Computed values

DFT-r2SCAN gives Ta at the Σ11 (332)[1-10] STGB in bcc Mo (Mo-site substitution, d = 2.5 Å from the GB plane, GB area per solute 0.93 nm²) (remark: this method missed its lab check) an E_seg relative to a substitutional site in bulk Mo (negative if bound) of 0.10 eV.